First-principles data

1. K2LiNbO4 (P21/c), (0 0 1) facet: DFT-r2SCAN ionization potential 5.38 eV
2. Ni19Ge12 (C2), (1 0 0) facet, NSP calculation: DFT-r2SCAN surface energy σ 1.48 J/m2
3. Hf4NbC5 (R-3m), dilute P solute: DFT-r2SCAN solution energy of P on the C site 0.50 eV, enthalpy of solution of P substituting for C at the solubility limit 1.71 eV, volume change per P atom substituting for C 10.1 Å^3
4. Pb8ScIn15O40 (Cm): DFT-HSE06 calculated electronic band gap Eg with SOC included 1.71 eV
5. HfNb5C6 (C2/m): RPBE energy of oxygen adsorption with the revised Perdew–Burke–Ernzerhof (RPBE) functional 0.095 eV
6. Ba2F5 (Ibam): r²SCAN+rVV10 (remark: the magnetic order is undecided) largest atom-resolved magnetic moment 0.34 Bohr magnetons, magnetization 0.10 T, absolute value of the spin polarization at EF 100 %, E(lowest non-FM order) − E(FM) 0.0 meV per magnetic atom
7. Eu2CuH6 (I4/mmm): DFT-r2SCAN formation energy per atom -0.50 eV per atom
8. MnCuAs (Pnma): DFT-HSE06 calculated direct gap Eg^dir 0.64 eV
9. C6H4B2N2SeCl6 (C2/c), sulfur dopant on a chlorine site: r²SCAN+rVV10, against HSE06's band edges position of the defect's donor level below E_CBM 1.62 eV, acceptor level above the VBM 1.92 eV, depth of the deepest CTL from the closest band edge 0.99 eV
10. ScOsGe (P-62m), (0001) facet: DFT-r2SCAN surface energy σ 2.17 J/m2
11. Li2Mg3Si2 (R3m): r²SCAN+rVV10 formation energy E_f of the most favorable swap defect between two different elements -0.21 eV
12. SiTe (C2/m): r²SCAN+rVV10 ρ_calc 4.15 g/cc, E_hull (compound itself excluded from the hull) 118 meV/atom, cohesive energy 3.61 eV per atom, electronic DOS g(EF) 0.11 per eV per atom